Simulation summary

r2SCAN+rVV10 gives the ligand transfer O* + TiF4 → O-TiF3* + F*, which hands F to a top In atom (originally bonded to 5 O) on clean In₂O₃(111) surface of the bixbyite phase (simulation cell with a 1.78 nm² cross-section parallel to the surface) (remark: the ligand ends on another atom) a F-In distance in the product between the atoms that were meant to bond of 3.61 Å and an equilibrium length of the newly formed Ti-O bond in the optimized product structure of 1.79 angstrom.